| formula | space group | theory | calculated DD-RSH-CAM E_g(min. direct) − E_g(fundamental) [eV] |
|---|---|---|---|
| monoclinic GaAl3N4 | Pm | DD-RSH-CAM with spin-orbit coupling | 0.00 |
| Ag2CdGeS4 | Pmn21 | DD-RSH-CAM with spin-orbit coupling | 0.00 |